Calculated properties

Formula & Theory & Spin magnetic moment of Fe [μB] & Spin magnetic moment of Co [μB] \\
\hline
XA-type Fe₂CoSi & vdW-DF-cx & 2.62 & 1.04 \\